Simulation summary

PtSi (Pnma), point defect C_Si
functional: DFT (PBEsol)
remark: not checked against measurements; the crystal distorts easily, so it may depend on the cell
E_f − E_f,min for C sites, Pt-rich limit bounded by zero native defect formation energy: 1.17 eV
E_f − E_f,min for C sites, Si-rich limit bounded by zero native defect formation energy: 3.10 eV
formation energy relative to the most stable C site, at the midpoint of the chemical potential range: 2.14 eV